First-principles data

Q: What does r²SCAN give for Zn dopant at an Si lattice site, 1/2⟨110⟩{001} Lomer edge dislocation, in cubic Si in #227 (Burgers vector 1/2⟨110⟩, line along ⟨110⟩, glide plane (001), core structure: 5/7 ring, one defect per 15.4 Å of line) (remark: this method missed its lab check; may be much too strong, as the cell's other dislocations add to the shear; the crystal between the cell's cores is strongly sheared)?
A: The binding energy to the dislocation (positive if they attract, Fermi level 0.21 eV above the valence band) is 1.07 eV and the binding energy to the dislocation (positive if they attract, Fermi level 0.54 eV above the valence band) is 1.22 eV.

Q: What does dielectric-dependent r2SCAN hybrid on r2SCAN geometries give for beryllium on the silicon sublattice at the Si-core Lomer dislocation in cubic SiC in #216 (Burgers vector 1/2⟨110⟩, line along ⟨110⟩, glide plane (001), core structure: 5/7 ring, one defect per 12.3 Å of line) (remark: the same calculation in r2SCAN missed its lab check in Si; may be much too strong, as the cell's other dislocations add to the shear; the crystal between the cell's cores is strongly sheared)?
A: The binding energy to the dislocation (positive if they attract, Fermi level at mid-gap, charge 0 at the core and -1 in the bulk) is 1.48 eV.

Q: What does r²SCAN give for Ge on P's site at the In core of the 30° Shockley partial in InP in F-43m (Burgers vector 1/6⟨112⟩, line along ⟨110⟩, glide plane (111), core structure: glide set, with its core atoms paired along the line, one defect per 16.7 Å of line) (remark: this method missed its lab check in Si; includes the potential of a charged line, which depends on the cell)?
A: The binding energy to the dislocation (positive if they attract, Fermi level 65% of the way up the gap, charge +1 at the core and -1 in the bulk) is 0.47 eV, the binding energy to the dislocation (positive if they attract, charge +1) is 1.72 eV and the binding energy to the dislocation (positive if they attract, charge -1) is 0.19 eV.

Q: What does r²SCAN give for Li interstitial at the perfect 1/3⟨11-20⟩(0001) screw dislocation in hexagonal AlN in #186 (Burgers vector 1/3⟨11-20⟩, line along ⟨11-20⟩, core structure: shuffle set, in the middle of a six-membered ring, one defect per 12.4 Å of line) (remark: this method missed its lab check in Si)?
A: The binding energy to the dislocation (positive if they attract, Fermi level 0.28 eV above the valence band) is 0.24 eV and the binding energy to the dislocation (positive if they attract, Fermi level 4.6 eV above the valence band) is 3.28 eV.